CmZnPO [R3̄m] by r2SCAN shifted to the HSE06 gap -> index of refraction at 589 nm for light polarized perpendicular to the c-axis 3.13, index of refraction for c-polarized light (589 nm) 3.23
Cs₃In₃(PO₄)₄ [C2/c] by r2SCAN shifted to the HSE06 gap -> real part of the refractive index for E ∥ b at 589 nm 1.64, refractive index at 589 nm at 27° to the c axis 1.65, index of refraction at 589 nm along a principal axis tilted 26° from a 1.67
Tl2Ag2NpS4 [C2/m] by r2SCAN shifted to the HSE06 gap -> refractive index at 589 nm at 8° to the c axis 3.05, real part of the refractive index for E ∥ b at 589 nm 3.16, 589 nm index of refraction with vibration direction approximately normal to (100) 3.48
RbTlIn₂Br₈ [I4̄] by r2SCAN+rVV10 shifted to the HSE06 gap -> index of refraction at 589 nm for light polarized perpendicular to the c-axis 1.94, index of refraction for c-polarized light (589 nm) 1.93